Q: What does a mean-field microkinetic model on rev-vdW-DF2 (worse than guessing on published processes) give for thermal atomic layer deposition of Rh on Rh(111) from RhH(PF3)4 and (CH3)2NNH2, with RhH(PF3)4 dosed first (doses: 10 Pa for 2 s then 100 Pa for 10 s, with 5 s purges) (remark: this model missed its lab check; no growth of Rh, with solid C favoured; that may be false, as this functional puts deposition too far uphill; not yet steady)?
A: The net Rh growth per cycle (100 °C) is 0.011 atoms/nm².